tetragonal CaRh$_2$Si$_2$ (No. 139) by GGA-PBEsol => formation energy per atom -1.02 eV per atom
monoclinic Cs$_3$Cu$_5$O$_4$ (No. 12) by r²SCAN => formation energy per atom -0.90 eV per atom
triclinic RhTa$_{13}$O$_{34}$ (No. 2) by r²SCAN+rVV10 => formation energy per atom -3.01 eV per atom
OsTc7N4 (P63/mmc) by r²SCAN => formation energy per atom -0.17 eV per atom
rhombohedral Cs$_4$BaSr$_3$Sb$_3$AsO$_{12}$ (No. 146) by r²SCAN => formation energy per atom -2.08 eV per atom
monoclinic Mn$_5$Ti$_3$Ge$_2$O$_{20}$ (No. 10) by r²SCAN+U => formation energy per atom -2.29 eV per atom
tetragonal Fe$_3$Te (No. 129) by GGA-PBEsol => formation energy per atom 0.02 eV per atom
orthorhombic Cu$_2$ZnBSe$_3$Cl (No. 31) by HSE06 => formation energy per atom -0.47 eV per atom
orthorhombic Ba$_2$Ti$_3$SnO$_9$ (No. 25) by r²SCAN => formation energy per atom -3.09 eV per atom
tetragonal AgMgBeAlTe$_4$ (No. 82) by HSE06 => formation energy per atom -0.62 eV per atom
MgGeP2 (I-42d) by r²SCAN => formation energy per atom -0.40 eV per atom
Zr2B2N (P-6m2) by r²SCAN => formation energy per atom -1.25 eV per atom
tetragonal Hg$_3$Zn$_3$Se$_2$S$_4$ (No. 115) by r²SCAN+rVV10 => formation energy per atom -0.55 eV per atom
cubic Fe$_3$Co$_4$Si (No. 229) by r²SCAN => formation energy per atom -0.30 eV per atom
Ba2Pt2Au (Immm) by r²SCAN => formation energy per atom -0.83 eV per atom
cubic CdTa$_2$N$_4$ (No. 227) by r²SCAN => formation energy per atom -0.89 eV per atom
CaLaSn2SiP3S12 (P1) by SCAN => formation energy per atom -0.94 eV per atom
orthorhombic Zn$_3$Ru$_8$Te$_{19}$ (No. 36) by r²SCAN+rVV10 => formation energy per atom -0.38 eV per atom
TiGe2O6 (P42/mnm) by HSE06 => formation energy per atom -2.16 eV per atom
tetragonal Li$_5$CuBi$_2$ (No. 115) by r²SCAN => formation energy per atom -0.47 eV per atom
monoclinic Ni$_5$Ir (No. 12) by r²SCAN => formation energy per atom 0.01 eV per atom
B1 Mo1 O3 (R-3c) by r²SCAN => formation energy per atom -2.17 eV per atom
tetragonal ZnBe$_4$(CN$_2$)$_5$ (No. 131) by r²SCANh => formation energy per atom -0.43 eV per atom
CaTa3O6 (Immm) by r²SCAN => formation energy per atom -2.94 eV per atom